DFT results

Calculations on YNiAl2(1 7 0) (Cmcm, No. 63) (spin polarization neglected) with DFT-r2SCAN yield a γ_surf of 1.6 J m⁻².

With r2SCAN+rVV10, we obtain for Ag8Hg3Sn4TaSe16(1 0 -1) (P1, No. 1) (remark: perhaps lowered by a distortion) a γ_surf of 0.4 J m⁻².